Computed values

monoclinic ZrO2, tantalum interstitial defect
functional: r2SCAN with HSE06 band edges
remark: further charges may be stable
E(2+/+) - E_VBM: 3.99 eV
E_CBM - E(2+/+): 1.21 eV

ZnIrCoNb (F-43m, cubic), (1 0 0) slab, half a plane of CoIr termination above NbZn
functional: DFT-r2SCAN
out-of-plane displacement of outer cobalt atoms (positive away from the slab centre): -0.27 Å
out-of-plane displacement of outer iridium atoms (positive away from the slab centre): -0.23 Å